Calculated properties

Q: What does G0W0@ωB97X-D3(BJ)//ωB97X-D3(BJ) give for gaseous In(O2CH)3 (name: tris(formato)indium) (remark: not checked against measurements)?
A: The binding energy of occupied level 2 (counted from the highest, with levels of like energy grouped) is 12.1 eV, the binding energy of occupied level 3 (counted from the highest, with levels of like energy grouped) is 12.5 eV, the binding energy of occupied level 4 (counted from the highest, with levels of like energy grouped) is 14.6 eV, the binding energy of occupied level 5 (counted from the highest, with levels of like energy grouped) is 15.8 eV, the binding energy of occupied level 6 (counted from the highest, with levels of like energy grouped) is 16.4 eV and the binding energy of occupied level 7 (counted from the highest, with levels of like energy grouped) is 17.0 eV.

Q: What does G0W0@ωB97X-D3(BJ)//ωB97X-D3(BJ) give for gaseous GaCl3(AsH3) (name: (arsine)trichlorogallium) (remark: not checked against measurements)?
A: The binding energy of occupied level 2 (counted from the highest, with levels of like energy grouped) is 11.6 eV, the binding energy of occupied level 3 (counted from the highest, with levels of like energy grouped) is 13.0 eV, the binding energy of occupied level 4 (counted from the highest, with levels of like energy grouped) is 13.1 eV, the binding energy of occupied level 5 (counted from the highest, with levels of like energy grouped) is 15.1 eV, the binding energy of occupied level 6 (counted from the highest, with levels of like energy grouped) is 15.9 eV and the binding energy of occupied level 7 (counted from the highest, with levels of like energy grouped) is 22.7 eV.

Q: What does G0W0@ωB97X-D3(BJ)//ωB97X-D3(BJ) give for gaseous Ga(SiMe3)Cl2 (name: dichloro(trimethylsilyl)gallium) (remark: not checked against measurements)?
A: The binding energy of occupied level 2 (counted from the highest, with levels of like energy grouped) is 11.1 eV, the binding energy of occupied level 3 (counted from the highest, with levels of like energy grouped) is 11.4 eV, the binding energy of occupied level 4 (counted from the highest, with levels of like energy grouped) is 11.6 eV, the binding energy of occupied level 5 (counted from the highest, with levels of like energy grouped) is 11.9 eV, the binding energy of occupied level 6 (counted from the highest, with levels of like energy grouped) is 12.6 eV and the binding energy of occupied level 7 (counted from the highest, with levels of like energy grouped) is 14.1 eV.

Task: estimate the G0W0@ωB97X-D3(BJ)//ωB97X-D3(BJ) result for gaseous ZnCl2(OH2) (name: aquadichlorozinc) (remark: not checked against measurements).
Answer: binding energy of occupied level 2 (counted from the highest, with levels of like energy grouped) 11.4 eV, binding energy of occupied level 3 (counted from the highest, with levels of like energy grouped) 11.6 eV, binding energy of occupied level 4 (counted from the highest, with levels of like energy grouped) 12.3 eV, binding energy of occupied level 5 (counted from the highest, with levels of like energy grouped) 12.8 eV, binding energy of occupied level 6 (counted from the highest, with levels of like energy grouped) 14.9 eV and binding energy of occupied level 7 (counted from the highest, with levels of like energy grouped) 16.8 eV

Task: estimate the G0W0@ωB97X-D3(BJ)//ωB97X-D3(BJ) result for gaseous Mg(NEtMe)2 (name: bis(ethylmethylamido)magnesium) (remark: not checked against measurements).
Answer: binding energy of occupied level 2 (counted from the highest, with levels of like energy grouped) 7.7 eV, binding energy of occupied level 3 (counted from the highest, with levels of like energy grouped) 10.2 eV, binding energy of occupied level 4 (counted from the highest, with levels of like energy grouped) 11.0 eV, binding energy of occupied level 5 (counted from the highest, with levels of like energy grouped) 12.2 eV, binding energy of occupied level 6 (counted from the highest, with levels of like energy grouped) 12.7 eV and binding energy of occupied level 7 (counted from the highest, with levels of like energy grouped) 13.5 eV

Q: What does G0W0@ωB97X-D3(BJ)//ωB97X-D3(BJ) give for gaseous ZnEt(SiMe3) (name: ethyl(trimethylsilyl)zinc) (remark: not checked against measurements)?
A: The binding energy of occupied level 2 (counted from the highest, with levels of like energy grouped) is 10.4 eV, the binding energy of occupied level 3 (counted from the highest, with levels of like energy grouped) is 10.7 eV, the binding energy of occupied level 4 (counted from the highest, with levels of like energy grouped) is 12.1 eV, the binding energy of occupied level 5 (counted from the highest, with levels of like energy grouped) is 12.4 eV, the binding energy of occupied level 6 (counted from the highest, with levels of like energy grouped) is 13.6 eV and the binding energy of occupied level 7 (counted from the highest, with levels of like energy grouped) is 14.1 eV.

Task: estimate the G0W0@ωB97X-D3(BJ)//ωB97X-D3(BJ) result for gaseous InMe2(NH2) (name: amidodimethylindium) (remark: not checked against measurements).
Answer: binding energy of occupied level 2 (counted from the highest, with levels of like energy grouped) 9.5 eV, binding energy of occupied level 3 (counted from the highest, with levels of like energy grouped) 10.6 eV, binding energy of occupied level 4 (counted from the highest, with levels of like energy grouped) 13.8 eV, binding energy of occupied level 5 (counted from the highest, with levels of like energy grouped) 13.9 eV, binding energy of occupied level 6 (counted from the highest, with levels of like energy grouped) 15.5 eV and binding energy of occupied level 7 (counted from the highest, with levels of like energy grouped) 21.6 eV